- the gas-phase protolysis Si(CH3)2(N(CH3)2)(OCH3) + CH3OH → Si(CH3)(N(CH3)2)(OCH3)2 + CH4: transition-state theory with Eckart tunneling on PW6B95-D3(BJ)//ωB97X-D3(BJ) (remark: the same calculation in ωB97M-V missed its lab check on rates) log₁₀ of the rate coefficient in cm³ molecule⁻¹ s⁻¹ at 100 °C in the high-pressure limit -39.2, log₁₀ of the rate coefficient in cm³ molecule⁻¹ s⁻¹ at 200 °C in the high-pressure limit -34.3, log₁₀ of the rate coefficient in cm³ molecule⁻¹ s⁻¹ at 300 °C in the high-pressure limit -31.0, log₁₀ of the rate coefficient in cm³ molecule⁻¹ s⁻¹ at 400 °C in the high-pressure limit -28.7
- the gas-phase protolysis SiF(CH3)2(N(CH3)2) + HF → SiF2(CH3)(N(CH3)2) + CH4: transition-state theory with Eckart tunneling on ωB97M-V//ωB97X-D3(BJ) (remark: this method missed its lab check on rates) log₁₀ of the rate coefficient in cm³ molecule⁻¹ s⁻¹ at 100 °C in the high-pressure limit -30.2, log₁₀ of the rate coefficient in cm³ molecule⁻¹ s⁻¹ at 200 °C in the high-pressure limit -26.8, log₁₀ of the rate coefficient in cm³ molecule⁻¹ s⁻¹ at 300 °C in the high-pressure limit -24.4, log₁₀ of the rate coefficient in cm³ molecule⁻¹ s⁻¹ at 400 °C in the high-pressure limit -22.8
- gas-phase reaction SiHCl3 + CH3SH → SiHCl2SCH3 + HCl: transition-state theory with Eckart tunneling on PBE0-D3(BJ)//ωB97X-D3(BJ) (remark: the same calculation in ωB97M-V missed its lab check on rates) log₁₀ of the rate coefficient in cm³ molecule⁻¹ s⁻¹ at 100 °C in the high-pressure limit -27.7, log₁₀ of the rate coefficient in cm³ molecule⁻¹ s⁻¹ at 200 °C in the high-pressure limit -24.9, log₁₀ of the rate coefficient in cm³ molecule⁻¹ s⁻¹ at 300 °C in the high-pressure limit -23.0, log₁₀ of the rate coefficient in cm³ molecule⁻¹ s⁻¹ at 400 °C in the high-pressure limit -21.6
- gas-phase reaction GeH2(NH2)2 + NH3 → GeH(NH2)3 + H2: transition-state theory with Eckart tunneling on PW6B95-D3(BJ)//ωB97X-D3(BJ) (remark: the same calculation in ωB97M-V missed its lab check on rates) log₁₀ of the rate coefficient in cm³ molecule⁻¹ s⁻¹ at 100 °C in the high-pressure limit -36.5, log₁₀ of the rate coefficient in cm³ molecule⁻¹ s⁻¹ at 200 °C in the high-pressure limit -31.8, log₁₀ of the rate coefficient in cm³ molecule⁻¹ s⁻¹ at 300 °C in the high-pressure limit -28.7, log₁₀ of the rate coefficient in cm³ molecule⁻¹ s⁻¹ at 400 °C in the high-pressure limit -26.5
- gas-phase protolysis Cu(P(CH3)3)Cp + HCOOH → Cu(P(CH3)3)(HCOO) + CpH: transition-state theory with Eckart tunneling on ωB97M-V//ωB97X-D3(BJ) (remark: this method missed its lab check on rates) log₁₀ of the rate coefficient in cm³ molecule⁻¹ s⁻¹ at 100 °C in the high-pressure limit -16.8, log₁₀ of the rate coefficient in cm³ molecule⁻¹ s⁻¹ at 200 °C in the high-pressure limit -16.2, log₁₀ of the rate coefficient in cm³ molecule⁻¹ s⁻¹ at 300 °C in the high-pressure limit -15.8, log₁₀ of the rate coefficient in cm³ molecule⁻¹ s⁻¹ at 400 °C in the high-pressure limit -15.5
- the gas-phase protolysis Sn(CH3)3(OH) + H2O → Sn(CH3)2(OH)2 + CH4: transition-state theory with Eckart tunneling on r2SCAN-D4//ωB97X-D3(BJ) (remark: the same calculation in ωB97M-V missed its lab check on rates) log₁₀ of the rate coefficient in cm³ molecule⁻¹ s⁻¹ at 100 °C in the high-pressure limit -28.8, log₁₀ of the rate coefficient in cm³ molecule⁻¹ s⁻¹ at 200 °C in the high-pressure limit -25.8, log₁₀ of the rate coefficient in cm³ molecule⁻¹ s⁻¹ at 300 °C in the high-pressure limit -23.7, log₁₀ of the rate coefficient in cm³ molecule⁻¹ s⁻¹ at 400 °C in the high-pressure limit -22.2
- the gas-phase addition Mo((CH3)3CN)2Cl2 + H2O → Mo((CH3)3CNH)((CH3)3CN)(OH)Cl2: transition-state theory with Eckart tunneling on PW6B95-D3(BJ)//ωB97X-D3(BJ) (remark: not checked against measurements; may be far slower at low pressure) log₁₀ of the rate coefficient in cm³ molecule⁻¹ s⁻¹ at 100 °C in the high-pressure limit -21.0, log₁₀ of the rate coefficient in cm³ molecule⁻¹ s⁻¹ at 200 °C in the high-pressure limit -19.7, log₁₀ of the rate coefficient in cm³ molecule⁻¹ s⁻¹ at 300 °C in the high-pressure limit -18.7, log₁₀ of the rate coefficient in cm³ molecule⁻¹ s⁻¹ at 400 °C in the high-pressure limit -18.0
- metathesis reaction NbBr5 + SiH(CH3)3 → NbHBr4 + SiBr(CH3)3 in the gas phase: transition-state theory with Eckart tunneling on PBE0-D3(BJ)//ωB97X-D3(BJ) (remark: not checked against measurements) log₁₀ of the rate coefficient in cm³ molecule⁻¹ s⁻¹ at 100 °C in the high-pressure limit -19.7, log₁₀ of the rate coefficient in cm³ molecule⁻¹ s⁻¹ at 200 °C in the high-pressure limit -18.7, log₁₀ of the rate coefficient in cm³ molecule⁻¹ s⁻¹ at 300 °C in the high-pressure limit -18.1, log₁₀ of the rate coefficient in cm³ molecule⁻¹ s⁻¹ at 400 °C in the high-pressure limit -17.7
- gas-phase silylation Rh(Me-amd)(CO)2 + Si2H6 → Rh(SiH3)(CO)2 + SiH3N(C(CH3)(NCH3))(CH3), Me-amd: N,N'-dimethylacetamidinate: transition-state theory with Eckart tunneling on PBE0-D3(BJ)//ωB97X-D3(BJ) (remark: not checked against measurements; another path may be far faster) log₁₀ of the rate coefficient in cm³ molecule⁻¹ s⁻¹ at 100 °C in the high-pressure limit -20.7, log₁₀ of the rate coefficient in cm³ molecule⁻¹ s⁻¹ at 200 °C in the high-pressure limit -19.5, log₁₀ of the rate coefficient in cm³ molecule⁻¹ s⁻¹ at 300 °C in the high-pressure limit -18.7, log₁₀ of the rate coefficient in cm³ molecule⁻¹ s⁻¹ at 400 °C in the high-pressure limit -18.1
- gas-phase reaction Pt(CH3)2(CO)2 + HI → Pt(CH3)I(CO)2 + CH4: transition-state theory with Eckart tunneling on r2SCAN-D4//ωB97X-D3(BJ) (remark: the same calculation in ωB97M-V missed its lab check on rates) log₁₀ of the rate coefficient in cm³ molecule⁻¹ s⁻¹ at 100 °C in the high-pressure limit -19.9, log₁₀ of the rate coefficient in cm³ molecule⁻¹ s⁻¹ at 200 °C in the high-pressure limit -18.6, log₁₀ of the rate coefficient in cm³ molecule⁻¹ s⁻¹ at 300 °C in the high-pressure limit -17.7, log₁₀ of the rate coefficient in cm³ molecule⁻¹ s⁻¹ at 400 °C in the high-pressure limit -17.0
- gas-phase reaction Ga(CH3)2I + HI → Ga(CH3)I2 + CH4: transition-state theory with Eckart tunneling on PW6B95-D3(BJ)//ωB97X-D3(BJ) (remark: the same calculation in ωB97M-V missed its lab check on rates) log₁₀ of the rate coefficient in cm³ molecule⁻¹ s⁻¹ at 100 °C in the high-pressure limit -18.3, log₁₀ of the rate coefficient in cm³ molecule⁻¹ s⁻¹ at 200 °C in the high-pressure limit -17.2, log₁₀ of the rate coefficient in cm³ molecule⁻¹ s⁻¹ at 300 °C in the high-pressure limit -16.5, log₁₀ of the rate coefficient in cm³ molecule⁻¹ s⁻¹ at 400 °C in the high-pressure limit -15.9
- reaction WOCl4 + HN(CH3)2 → WO(N(CH3)2)Cl3 + HCl in the gas phase: transition-state theory with Eckart tunneling on PW6B95-D3(BJ)//ωB97X-D3(BJ) (remark: the same calculation in ωB97M-V missed its lab check on rates) log₁₀ of the rate coefficient in cm³ molecule⁻¹ s⁻¹ at 100 °C in the high-pressure limit -19.0, log₁₀ of the rate coefficient in cm³ molecule⁻¹ s⁻¹ at 200 °C in the high-pressure limit -18.1, log₁₀ of the rate coefficient in cm³ molecule⁻¹ s⁻¹ at 300 °C in the high-pressure limit -17.4, log₁₀ of the rate coefficient in cm³ molecule⁻¹ s⁻¹ at 400 °C in the high-pressure limit -16.9
- the gas-phase protolysis GeCl(OH)3 + H2O → Ge(OH)4 + HCl: transition-state theory with Eckart tunneling on PBE0-D3(BJ)//ωB97X-D3(BJ) (remark: the same calculation in ωB97M-V missed its lab check on rates) log₁₀ of the rate coefficient in cm³ molecule⁻¹ s⁻¹ at 100 °C in the high-pressure limit -20.9, log₁₀ of the rate coefficient in cm³ molecule⁻¹ s⁻¹ at 200 °C in the high-pressure limit -19.6, log₁₀ of the rate coefficient in cm³ molecule⁻¹ s⁻¹ at 300 °C in the high-pressure limit -18.8, log₁₀ of the rate coefficient in cm³ molecule⁻¹ s⁻¹ at 400 °C in the high-pressure limit -18.1
- gas-phase abstraction pathway from Al(CH3)3 + NH2 to Al(CH2)(CH3)2 + NH3: transition-state theory with Eckart tunneling on r2SCAN-D4//ωB97X-D3(BJ) (remark: overstated, as the saddle lies below the reactants) log₁₀ of the rate coefficient in cm³ molecule⁻¹ s⁻¹ at 100 °C in the high-pressure limit -9.2, log₁₀ of the rate coefficient in cm³ molecule⁻¹ s⁻¹ at 200 °C in the high-pressure limit -9.2, log₁₀ of the rate coefficient in cm³ molecule⁻¹ s⁻¹ at 300 °C in the high-pressure limit -9.3, log₁₀ of the rate coefficient in cm³ molecule⁻¹ s⁻¹ at 400 °C in the high-pressure limit -9.5
- the gas-phase protolysis Rh(CH2CHCHCH2)Cp + CH3OH → Rh(CH2CHCHCH2)(CH3O) + CpH: transition-state theory with Eckart tunneling on ωB97M-V//ωB97X-D3(BJ) (remark: this method missed its lab check on rates) log₁₀ of the rate coefficient in cm³ molecule⁻¹ s⁻¹ at 100 °C in the high-pressure limit -34.2, log₁₀ of the rate coefficient in cm³ molecule⁻¹ s⁻¹ at 200 °C in the high-pressure limit -29.7, log₁₀ of the rate coefficient in cm³ molecule⁻¹ s⁻¹ at 300 °C in the high-pressure limit -27.0, log₁₀ of the rate coefficient in cm³ molecule⁻¹ s⁻¹ at 400 °C in the high-pressure limit -25.1
- gas-phase reaction TiCl3F + HCl → TiCl4 + HF: transition-state theory with Eckart tunneling on ωB97M-V//ωB97X-D3(BJ) (remark: this method missed its lab check on rates) log₁₀ of the rate coefficient in cm³ molecule⁻¹ s⁻¹ at 100 °C in the high-pressure limit -22.2, log₁₀ of the rate coefficient in cm³ molecule⁻¹ s⁻¹ at 200 °C in the high-pressure limit -20.3, log₁₀ of the rate coefficient in cm³ molecule⁻¹ s⁻¹ at 300 °C in the high-pressure limit -19.1, log₁₀ of the rate coefficient in cm³ molecule⁻¹ s⁻¹ at 400 °C in the high-pressure limit -18.1
- gas-phase reaction Ta(CH3O)3F2 + CH3OH → Ta(CH3O)4F + HF: transition-state theory with Eckart tunneling on PBE0-D3(BJ)//ωB97X-D3(BJ) (remark: the same calculation in ωB97M-V missed its lab check on rates; a lower saddle may exist) log₁₀ of the rate coefficient in cm³ molecule⁻¹ s⁻¹ at 100 °C in the high-pressure limit -16.1, log₁₀ of the rate coefficient in cm³ molecule⁻¹ s⁻¹ at 200 °C in the high-pressure limit -15.8, log₁₀ of the rate coefficient in cm³ molecule⁻¹ s⁻¹ at 300 °C in the high-pressure limit -15.6, log₁₀ of the rate coefficient in cm³ molecule⁻¹ s⁻¹ at 400 °C in the high-pressure limit -15.5
- gas-phase reaction of IrH(PF3)3 with SiH2Cl2 giving the oxidative-addition product IrH(SiH2Cl)Cl(PF3)3: transition-state theory with Eckart tunneling on ωB97M-V//ωB97X-D3(BJ) (remark: this method missed its lab check on rates; may be far slower at low pressure) log₁₀ of the rate coefficient in cm³ molecule⁻¹ s⁻¹ at 100 °C in the high-pressure limit -18.6, log₁₀ of the rate coefficient in cm³ molecule⁻¹ s⁻¹ at 200 °C in the high-pressure limit -18.2, log₁₀ of the rate coefficient in cm³ molecule⁻¹ s⁻¹ at 300 °C in the high-pressure limit -17.8, log₁₀ of the rate coefficient in cm³ molecule⁻¹ s⁻¹ at 400 °C in the high-pressure limit -17.6
- the gas-phase abstraction SiH(N(CH3)2)3 + H → SiH(N(CH2)(CH3))(N(CH3)2)2 + H2: transition-state theory with Eckart tunneling on r2SCAN-D4//ωB97X-D3(BJ) log₁₀ of the rate coefficient in cm³ molecule⁻¹ s⁻¹ at 100 °C in the high-pressure limit -8.8, log₁₀ of the rate coefficient in cm³ molecule⁻¹ s⁻¹ at 200 °C in the high-pressure limit -8.9, log₁₀ of the rate coefficient in cm³ molecule⁻¹ s⁻¹ at 300 °C in the high-pressure limit -9.0, log₁₀ of the rate coefficient in cm³ molecule⁻¹ s⁻¹ at 400 °C in the high-pressure limit -9.1
- the gas-phase reaction CoCp(CO)2 + SiCl(OSiH3)3 → CoCl(CO)2 + Si(OSiH3)3(cyclo[CHCHCHCHCH]), second reactant: a molecular model of a chloride; surface modeled: silica: transition-state theory with Eckart tunneling on ωB97M-V//ωB97X-D3(BJ) (remark: not checked against measurements; needs a change of spin, so may be far slower; another path, which needs no crossing of spins, may set the rate) log10 of the triplet-channel high-pressure limiting rate coefficient in cm³ molecule⁻¹ s⁻¹ at 100 °C -34.1, log10 of the triplet-channel high-pressure limiting rate coefficient in cm³ molecule⁻¹ s⁻¹ at 200 °C -30.3, log10 of the triplet-channel high-pressure limiting rate coefficient in cm³ molecule⁻¹ s⁻¹ at 300 °C -27.7, log10 of the triplet-channel high-pressure limiting rate coefficient in cm³ molecule⁻¹ s⁻¹ at 400 °C -25.9
- gas-phase protolysis Ir(acac)(cod) + (CH3)2NNH2 → Ir(CH3N(CH3)NH)(cod) + Hacac, Hacac: acetylacetone (enol), acac: acetylacetonate, cod: 1,5-cyclooctadiene: transition-state theory with Eckart tunneling on r2SCAN-D4//ωB97X-D3(BJ) (remark: the same calculation in ωB97M-V missed its lab check on rates) log₁₀ of the rate coefficient in cm³ molecule⁻¹ s⁻¹ at 100 °C in the high-pressure limit -24.5, log₁₀ of the rate coefficient in cm³ molecule⁻¹ s⁻¹ at 200 °C in the high-pressure limit -22.7, log₁₀ of the rate coefficient in cm³ molecule⁻¹ s⁻¹ at 300 °C in the high-pressure limit -21.5, log₁₀ of the rate coefficient in cm³ molecule⁻¹ s⁻¹ at 400 °C in the high-pressure limit -20.6
- the gas-phase protolysis Co(CH2CHCH2)(CO)3 + HI → CoI(CO)3 + CH3CHCH2: transition-state theory with Eckart tunneling on PW6B95-D3(BJ)//ωB97X-D3(BJ) (remark: the same calculation in ωB97M-V missed its lab check on rates; needs a change of spin, so may be far slower; a path in another spin may be far faster) base-10 logarithm of the bimolecular rate constant in cm³ molecule⁻¹ s⁻¹ for the singlet path at 100 °C in the high-pressure limit -23.2, base-10 logarithm of the bimolecular rate constant in cm³ molecule⁻¹ s⁻¹ for the singlet path at 200 °C in the high-pressure limit -21.2, base-10 logarithm of the bimolecular rate constant in cm³ molecule⁻¹ s⁻¹ for the singlet path at 300 °C in the high-pressure limit -19.8, base-10 logarithm of the bimolecular rate constant in cm³ molecule⁻¹ s⁻¹ for the singlet path at 400 °C in the high-pressure limit -18.8
- the gas-phase protolysis Al(C2H5)3 + CH3SH → Al(C2H5)2(CH3S) + C2H6: transition-state theory with Eckart tunneling on ωB97M-V//ωB97X-D3(BJ) (remark: this method missed its lab check on rates) log₁₀ of the rate coefficient in cm³ molecule⁻¹ s⁻¹ at 100 °C in the high-pressure limit -16.6, log₁₀ of the rate coefficient in cm³ molecule⁻¹ s⁻¹ at 200 °C in the high-pressure limit -16.3, log₁₀ of the rate coefficient in cm³ molecule⁻¹ s⁻¹ at 300 °C in the high-pressure limit -16.0, log₁₀ of the rate coefficient in cm³ molecule⁻¹ s⁻¹ at 400 °C in the high-pressure limit -15.7
- gas-phase ligand exchange W((CH3)3CN)2(N(CH3)2)2 + AlH3 → WH((CH3)3CN)2(N(CH3)2) + AlH2(N(CH3)2): transition-state theory with Eckart tunneling on r2SCAN-D4//ωB97X-D3(BJ) (ωB97X-V for some structures) (remark: not checked against measurements; in ωB97M-V at 300 °C it's limited by collisions, so only an upper bound; overstated, as the saddle lies below the reactants; the pair may be trapped as a complex) log₁₀ of the rate coefficient in cm³ molecule⁻¹ s⁻¹ at 100 °C in the high-pressure limit -9.4, log₁₀ of the rate coefficient in cm³ molecule⁻¹ s⁻¹ at 200 °C in the high-pressure limit -9.3, log₁₀ of the rate coefficient in cm³ molecule⁻¹ s⁻¹ at 300 °C in the high-pressure limit -9.3, log₁₀ of the rate coefficient in cm³ molecule⁻¹ s⁻¹ at 400 °C in the high-pressure limit -9.3
- gas-phase protolysis Ir(CH2CHCHCH2)Cp + CH3OH → Ir(CH2CHCHCH2)(CH3O) + CpH: transition-state theory with Eckart tunneling on ωB97M-V//ωB97X-D3(BJ) (remark: this method missed its lab check on rates) log₁₀ of the rate coefficient in cm³ molecule⁻¹ s⁻¹ at 100 °C in the high-pressure limit -35.2, log₁₀ of the rate coefficient in cm³ molecule⁻¹ s⁻¹ at 200 °C in the high-pressure limit -30.8, log₁₀ of the rate coefficient in cm³ molecule⁻¹ s⁻¹ at 300 °C in the high-pressure limit -27.8, log₁₀ of the rate coefficient in cm³ molecule⁻¹ s⁻¹ at 400 °C in the high-pressure limit -25.7
- metathesis reaction MoBr4 + SiH(CH3)3 → MoHBr3 + SiBr(CH3)3 in the gas phase: transition-state theory with Eckart tunneling on r2SCAN-D4//ωB97X-D3(BJ) (remark: not checked against measurements) log₁₀ of the rate coefficient in cm³ molecule⁻¹ s⁻¹ at 100 °C in the high-pressure limit -24.9, log₁₀ of the rate coefficient in cm³ molecule⁻¹ s⁻¹ at 200 °C in the high-pressure limit -22.7, log₁₀ of the rate coefficient in cm³ molecule⁻¹ s⁻¹ at 300 °C in the high-pressure limit -21.2, log₁₀ of the rate coefficient in cm³ molecule⁻¹ s⁻¹ at 400 °C in the high-pressure limit -20.2
- metathesis reaction Pt(CH2CHCH2)2 + BH3 → PtH(CH2CHCH2) + BH2CH2CHCH2 in the gas phase: transition-state theory with Eckart tunneling on CCSD(T)//ωB97X-D3(BJ) (remark: not checked against measurements; its basis overbinds saddles with such heavy atoms, so the barrier is probably too low) log₁₀ of the rate coefficient in cm³ molecule⁻¹ s⁻¹ at 100 °C in the high-pressure limit -20.2, log₁₀ of the rate coefficient in cm³ molecule⁻¹ s⁻¹ at 200 °C in the high-pressure limit -17.3, log₁₀ of the rate coefficient in cm³ molecule⁻¹ s⁻¹ at 300 °C in the high-pressure limit -15.4, log₁₀ of the rate coefficient in cm³ molecule⁻¹ s⁻¹ at 400 °C in the high-pressure limit -14.4
- silylation channel of the gas-phase In(CH3)3 + Si2Cl6 reaction leading to In(SiCl3)(CH3)2 + SiCl3CH3: transition-state theory with Eckart tunneling on r2SCAN-D4//ωB97X-D3(BJ) (remark: not checked against measurements; a lower saddle may exist) log₁₀ of the rate coefficient in cm³ molecule⁻¹ s⁻¹ at 100 °C in the high-pressure limit -29.0, log₁₀ of the rate coefficient in cm³ molecule⁻¹ s⁻¹ at 200 °C in the high-pressure limit -26.3, log₁₀ of the rate coefficient in cm³ molecule⁻¹ s⁻¹ at 300 °C in the high-pressure limit -24.5, log₁₀ of the rate coefficient in cm³ molecule⁻¹ s⁻¹ at 400 °C in the high-pressure limit -23.2
- the gas-phase ligand exchange RhHCl2 + SiH4 → RhH2Cl + SiH3Cl: transition-state theory with Eckart tunneling on CCSD(T)//ωB97X-D3(BJ) (remark: not checked against measurements; a large T1 diagnostic; the pair may lose H2 instead; needs a change of spin, so may be far slower; a path in another spin may be far faster; its basis overbinds saddles with such heavy atoms, so the barrier is probably too low) log10 of the triplet-channel high-pressure limiting rate coefficient in cm³ molecule⁻¹ s⁻¹ at 100 °C -23.2, log10 of the triplet-channel high-pressure limiting rate coefficient in cm³ molecule⁻¹ s⁻¹ at 200 °C -21.1, log10 of the triplet-channel high-pressure limiting rate coefficient in cm³ molecule⁻¹ s⁻¹ at 300 °C -19.7, log10 of the triplet-channel high-pressure limiting rate coefficient in cm³ molecule⁻¹ s⁻¹ at 400 °C -18.7
- gas-phase reaction ReCl5 + HI → ReCl4I + HCl: transition-state theory with Eckart tunneling on r2SCAN-D4//ωB97X-D3(BJ) (ωB97X-V for some structures) (remark: the same calculation in ωB97M-V missed its lab check on rates; strong spin-orbit coupling is left out) log₁₀ of the rate coefficient in cm³ molecule⁻¹ s⁻¹ at 100 °C in the high-pressure limit -13.7, log₁₀ of the rate coefficient in cm³ molecule⁻¹ s⁻¹ at 200 °C in the high-pressure limit -13.6, log₁₀ of the rate coefficient in cm³ molecule⁻¹ s⁻¹ at 300 °C in the high-pressure limit -13.4, log₁₀ of the rate coefficient in cm³ molecule⁻¹ s⁻¹ at 400 °C in the high-pressure limit -13.3
- the gas-phase reaction MoCp2 + SiF(OH)(OSiH3)2 → MoH(OSiF(OSiH3)2)Cp2, second reactant: a molecular model of a silanol beside a fluoride; surface modeled: silica: transition-state theory with Eckart tunneling on ωB97M-V//ωB97X-D3(BJ) (remark: not checked against measurements; needs a change of spin, so may be far slower; another path, which needs no crossing of spins, may set the rate) base-10 logarithm of the bimolecular rate constant in cm³ molecule⁻¹ s⁻¹ for the singlet path at 100 °C in the high-pressure limit -21.1, base-10 logarithm of the bimolecular rate constant in cm³ molecule⁻¹ s⁻¹ for the singlet path at 200 °C in the high-pressure limit -20.4, base-10 logarithm of the bimolecular rate constant in cm³ molecule⁻¹ s⁻¹ for the singlet path at 300 °C in the high-pressure limit -19.8, base-10 logarithm of the bimolecular rate constant in cm³ molecule⁻¹ s⁻¹ for the singlet path at 400 °C in the high-pressure limit -19.4
- gas-phase protolysis Pt(CH3)CpI2 + HI → PtCpI3 + CH4: transition-state theory with Eckart tunneling on ωB97M-V//ωB97X-D3(BJ) (remark: this method missed its lab check on rates) log₁₀ of the rate coefficient in cm³ molecule⁻¹ s⁻¹ at 100 °C in the high-pressure limit -33.9, log₁₀ of the rate coefficient in cm³ molecule⁻¹ s⁻¹ at 200 °C in the high-pressure limit -29.7, log₁₀ of the rate coefficient in cm³ molecule⁻¹ s⁻¹ at 300 °C in the high-pressure limit -26.9, log₁₀ of the rate coefficient in cm³ molecule⁻¹ s⁻¹ at 400 °C in the high-pressure limit -24.9